{"compound": "ordered Sc0.5In0.5N", "space_group": "P4/mmm", "system": "Cd_{In} defect, site fraction 1/8", "method": "GGA-PBEsol", "energy of substitution [eV]": 1.47}